Calculated properties

| Formula | Functional | per cent change in a-axis length for a unit-cell volume change of 1 per cent | Linear strain along c (%) per 1% increase in volume |
|---|---|---|---|
| rhombohedral BaTiO$_{3}$ | r2SCAN | 0.30 | 0.39 |